crystal  symmetry  case  theory  result
tetragonal FeAl₂  P4/mmm  Cu atom occupying a Fe lattice site, on 1 of 8 sublattice sites  SCAN+rVV10  N(E) within ~0.4 eV of EF 0.431 states/eV per atom; spin polarization P close to the Fermi level -9.52 %; total magnetic moment per cell 8.236 μB; maximum local spin moment 1.752 μB
tetragonal MgIr₂In  P4/mmm  -  r²SCAN+SOC  N(E) within ~0.4 eV of EF 0.370 states/eV per atom
tetragonal Ca₂Y₄AlGaO₂  I4/mmm  -  hybrid DFT (HSE06)  N(E) within ~0.4 eV of EF 0.356 states/eV per atom; polycrystalline shear modulus in the Voigt-Reuss-Hill approximation 58.20 GPa; modulus of elasticity (Hill average) 139.8 GPa; maximum zone-centre vibrational frequency of the computational cell 407.2 cm⁻¹; energy of mixing ΔE_mix (reference states: CaY₂AlO and CaY₂GaO, both in space group P4/mmm) -0.056 meV per atom; Poisson's ratio νH in the Hill approximation 0.201
orthorhombic Ti₅Ge₃  Fmmm  neutral vacancy on the Ge sublattice (9-fold site), 32 atoms/cell  r²SCAN+D3(BJ)-ATM  N(E) within ~0.4 eV of EF 1.028 states/eV per atom
hexagonal IrAl₃  P6₃/mmc  Ga atom occupying an Al lattice site (11-fold site), 4.17% Ga doping  DFT (r2SCAN)  N(E) within ~0.4 eV of EF 0.195 states/eV per atom
monoclinic CaY₂HfP₄  P2/m  Nb atom occupying a Hf lattice site, on 1 of 4 sublattice sites  DFT (PBEsol)  N(E) within ~0.4 eV of EF 0.195 states/eV per atom
Y2TiPd9  P4/mmm  neutral Y vacancy, 24-atom cell  hybrid DFT (HSE06)  N(E) within ~0.4 eV of EF 0.391 states/eV per atom
Cu3Ag6Pd3Sn4  Cm  -  DFT (r2SCAN)  N(E) within ~0.4 eV of EF 0.322 states/eV per atom; energy of mixing ΔE_mix (reference states: Cu₃Ag₃Sn₂ and Ag₃Pd₃Sn₂, both in space group Pmm2) -14.46 meV per atom
Sr2Rh3Sn  R-3m  Bi substituting for Sn, 1 in 4  DFT (LDA)  N(E) within ~0.4 eV of EF 0.630 states/eV per atom
rhombohedral Zr₃TaTe₈  R3̄m  neutral vacancy on the Te sublattice (next to 3 Zr), 24 atoms/cell  rVV10  N(E) within ~0.4 eV of EF 0.603 states/eV per atom
cubic MgRh₂In  Fm3̄m  Ag atom occupying a Mg lattice site, 12.5% Ag doping  hybrid DFT (HSE06)  N(E) within ~0.4 eV of EF 0.300 states/eV per atom
hexagonal Zr₅CuSb₃  P6₃/mcm  neutral Zr-on-Cu antisite, 36 atoms/cell  WC  N(E) within ~0.4 eV of EF 0.685 states/eV per atom
Pt3Si  Pnma  Ga substituting for Si, 1 in 8  N12  N(E) within ~0.4 eV of EF 0.337 states/eV per atom
tetragonal Sr₂Ag₃GaAl₄  P4̄m2  neutral Ga self-interstitial, 30 atoms/cell  DFT (PBEsol)  N(E) within ~0.4 eV of EF 0.408 states/eV per atom
tetragonal YCo₂Si₂  I4/mmm  neutral vacancy on the Y sublattice, 25 atoms/cell  DFT (LDA)  N(E) within ~0.4 eV of EF 0.600 states/eV per atom
tetragonal MgCo₂Sn  P4/mmm  Ga atom occupying a Sn lattice site, on 1 of 8 sublattice sites  DFT (PBEsol)  N(E) within ~0.4 eV of EF 0.667 states/eV per atom; spin polarization P close to the Fermi level 0.06 %; total magnetic moment per cell 1.08 μB; maximum local spin moment 0.083 μB